Relaxed structures from a DFT study of these cases:
- bulk wurtzite Al0.75Sc0.25N; ordered alloy with zigzag chains of the rarer cation, stress-free
- bulk bcc V; stress-free
- a shorted capacitor of wurtzite Al0.75Sc0.25N (0001) between V(110) electrodes; 8 cation planes thick, ordered alloy with zigzag chains of the rarer cation, bcc V strained to fit the film, single domain

They can include metastable forms, forms that only their symmetry keeps from distorting, and reference structures, such as a clean host or a free molecule. Many lattices were held, and may come from another functional. Learned potentials proposed many of the starting structures, and made any amorphous part.

A periodic stack of film and electrode (48 Al, 64 N, 16 Sc and 55 V atoms), relaxed in r2SCAN+rVV10 with its third lattice vector free:
183
Lattice="6.4267 0 0 -0.0649 11.1686 0 0.27 -4.1249 30.5708" pbc="T T T"
Al 4.884 8.393 0.033
N 1.586 2.889 1.659
N 3.236 -0.109 1.808
N 4.796 2.78 1.831
N 0.167 5.479 1.826
N 1.572 8.403 1.855
N 4.805 8.571 1.88
N 6.412 0.002 2.074
N 3.143 5.531 2.067
Al 4.777 0.908 2.391
Al 0.003 3.692 2.383
Al 3.177 3.682 2.401
Sc 4.898 6.543 2.35
Al 1.594 6.52 2.457
Al -0.02 9.332 2.499
Al 3.177 9.308 2.487
Sc 1.689 1.015 2.551
N 4.649 0.963 4.284
N 3.156 3.53 4.283
N 6.396 3.678 4.314
N 1.463 6.58 4.327
N 6.392 9.168 4.362
N 3.156 9.28 4.38
N 4.891 6.547 4.486
N 1.663 0.957 4.64
Sc 3.153 5.527 4.846
Sc 6.333 -0.041 4.946
Al 4.767 2.746 4.903
Al 6.426 5.55 4.938
Al 3.228 -0.046 4.999
Al 1.572 2.813 5.001
Al 1.549 8.35 4.969
Al 4.786 8.37 4.962
N 4.805 2.769 6.83
N 0.088 5.487 6.817
N 4.774 8.485 6.837
N 3.345 -0.103 6.861
N 1.582 2.923 6.86
N 1.57 8.356 6.874
N 3.104 5.512 6.973
N 6.337 -0.073 7.06
Sc 1.655 0.938 7.408
Al 6.407 3.713 7.449
Sc 4.832 6.513 7.409
Al 4.791 0.926 7.487
Al 3.195 3.69 7.457
Al 1.559 6.493 7.454
Al 3.182 9.283 7.465
Al 6.374 9.251 7.482
N 3.201 3.574 9.331
N 1.458 6.555 9.336
N 4.692 0.985 9.355
N 6.392 3.698 9.362
N 6.371 9.133 9.359
N 3.155 9.274 9.378
N 1.684 0.952 9.531
N 4.855 6.532 9.516
Sc 6.373 -0.057 9.924
Al 3.233 -0.038 9.98
Al 1.597 2.794 9.953
Al 4.787 2.765 9.958
Sc 3.13 5.53 9.96
Al 6.409 5.557 9.964
Al 1.545 8.339 9.965
Al 4.767 8.36 9.989
N 1.605 2.912 11.825
N 0.085 5.506 11.836
N 3.336 -0.097 11.858
N 4.816 2.776 11.871
N 1.565 8.358 11.887
N 4.76 8.463 11.867
N 6.34 -0.078 12.041
N 3.109 5.516 12.073
Sc 1.651 0.939 12.428
Al 6.437 3.717 12.42
Al 4.797 0.921 12.491
Al 3.198 3.671 12.494
Al 1.547 6.503 12.49
Sc 4.843 6.508 12.509
Al 3.178 9.293 12.479
Al 6.358 9.254 12.487
N 6.431 3.711 14.314
N 3.223 -1.88 14.405
N 4.701 0.994 14.374
N 3.193 3.542 14.373
N 1.427 6.567 14.364
N 6.336 9.123 14.363
N 1.675 0.951 14.53
N 4.835 6.489 14.648
Al 4.831 2.799 14.942
Sc 6.377 -0.065 14.968
Al 3.226 0.005 15.021
Al 1.573 2.78 14.98
Sc 3.069 5.498 15.006
Al 6.411 5.518 15.033
Al 4.75 8.343 15.03
Al 1.531 8.364 14.951
N 1.405 2.937 16.828
N 3.305 -0.05 16.906
N 4.728 8.363 16.924
N 1.572 8.467 16.852
N 6.387 -0.215 17.037
N 2.909 5.643 17.093
Al 3.254 -1.854 17.419
Sc 4.843 6.311 17.421
Al 6.398 -2.026 17.495
Al 6.003 3.328 17.505
Al 1.42 6.689 17.513
Sc 1.577 0.982 17.604
Al 4.869 0.665 17.675
Al 2.603 3.966 17.812
N 4.713 6.425 19.621
V 1.859 -2.477 19.723
N 1.621 -0.527 19.74
V 4.418 8.346 19.66
V 4.998 4.497 19.822
V 2.781 5.942 19.753
V 6.102 -0.775 19.88
V 3.53 -0.21 19.906
V 5.372 1.927 19.914
V 0.247 6.584 19.855
V 0.889 3.93 19.969
V 3.192 2.78 20.089
V 1.262 1.293 20.32
V 6.407 -2.682 21.819
V 4.046 -1.698 21.824
V 4.644 6.498 21.751
V 2.298 7.468 21.805
V 1.672 -0.734 21.905
V 0.599 5.455 21.901
V 5.709 0.353 21.975
V 5.192 3.436 22.038
V 2.941 4.492 21.975
V 3.424 1.343 22.072
V 1.096 2.521 22.204
V 4.439 -3.195 23.941
V 6.114 -1.242 23.935
V 2.668 6.004 23.948
V 0.254 6.972 23.936
V 2.03 -2.223 23.97
V 3.689 -0.231 23.981
V 5.442 1.888 24.005
V 0.835 3.956 24.025
V 4.942 4.959 24.004
V 1.399 0.796 24.062
V 3.159 2.902 24.1
V 5.567 0.259 25.852
V 6.486 -2.702 26.036
V 2.927 4.379 26.047
V 0.642 5.366 26.035
V 4.748 6.427 26.045
V 2.383 7.484 25.975
V 4.104 -1.727 26.055
V 1.699 -0.633 26.13
V 1.087 2.26 26.147
V 5.242 3.383 26.121
V 3.436 1.359 26.244
N 0.421 0.606 27.188
V 2.776 5.916 27.958
V 0.476 6.592 28.01
V 2.051 -2.403 28.1
V 5.483 1.732 28.149
V 5.035 4.996 28.077
V 4.78 -3.068 28.248
V 0.827 3.79 28.223
V 6.307 -1.015 28.254
V 3.812 -0.566 28.313
N 3.6 1.376 28.252
V 3.167 3.279 28.327
V 1.685 1.079 28.461
N 2.131 -3.92 29.317
N 6.631 5.15 29.738
N 3.568 4.975 29.817
N 1.837 2.648 29.85
N 4.922 -3.312 30.148
Al 1.777 -0.949 30.287
N 5.263 2.469 30.288
Sc 0.373 -3.904 30.509
Al 4.931 -1.447 30.483
Sc 3.542 1.405 30.484
Al 0.39 1.527 30.527
Al 1.863 4.359 30.543
Al 3.452 6.788 30.497
